First-principles data

| crystal | symmetry | system | theory | remark | γ_surf [J/m2] |
|---|---|---|---|---|---|
| CePtZn | No. 62 | (001) face, 4.0 Å thick film | r2SCAN+SOC | doubtful: it includes the strain energy of another functional's geometry | 1.2 |